According to r2SCAN+rVV10, a surface Cu atom (bonded to 8 Cu, and to O of the adsorbate; 0.1 Å above the adsorbate-free surface's top heavy atom; one of 4 alike) beside reacted N2O (split into N2 (on Cu) and O (on Cu)) on bare Cu(100) slab (coverage 0.99 per nm²) (remark: other products may be lower) has a minimum bond distance r_min(Cu–Cu) of 2.48 Å, a length of the longest copper–copper bond of 2.61 Å and a Cu–O bond length to the adsorbate of 1.97 Å.